GaN (0001)A [P6<sub>3</sub>mc] with an AgScO<sub>2</sub> (0001) [R-3m] overlayer by r2SCAN+rVV10 with HSE06 band edges → valence offset (film less substrate) 1.56 eV, conduction offset (film less substrate) 1.88 eV
Ge (110) [Fd-3m] with a Pb<sub>2</sub>OClF (010) [Cmme] overlayer, lattice match 3 by r2SCAN+rVV10 with HSE06 band edges → valence offset (film less substrate) -2.26 eV, conduction offset (film less substrate) 0.402 eV
BaZrO<sub>3</sub>/BiYO<sub>3</sub> heterojunction, strained to LaInO<sub>3</sub> (001) by a dielectric-dependent hybrid + spin-orbit coupling (remark: this method failed a lab check: barrier for electrons) → electron barrier from the first layer into the second -0.267 eV
I-42d AgGaSe2(110) on Fd-3m Si(111) by r2SCAN+rVV10 → shortest distance across 2.31 Å
LaCu<sub>2</sub> (10-11) [P6/mmm]/AlInN<sub>2</sub> (010) [Pmc2<sub>1</sub>] [wurtzite (10-10)] interface, lattice match 3 by r2SCAN+rVV10 → shortest distance across 2.24 Å, interface dipole -0.964 eV
Ir (111) [Fm-3m]/InS (010) [Pnnm] interface, lattice match 2 by r2SCAN+rVV10 → shortest distance across 2.30 Å, interface dipole -0.220 eV
PtGe<sub>2</sub> (110) [Pnnm]/ScRh<sub>3</sub> (100) [Pm-3m] interface by r2SCAN+rVV10 → work of separation 3.86 J/m², shortest distance across 2.33 Å, contact potential -0.524 eV
RbI (110) [Fm-3m] with a La<sub>2</sub>Zr<sub>2</sub>O<sub>7</sub> (110) [Fd-3m] overlayer by r2SCAN+rVV10 with HSE06 band edges → valence offset (film less substrate) -0.377 eV, conduction offset (film less substrate) 0.564 eV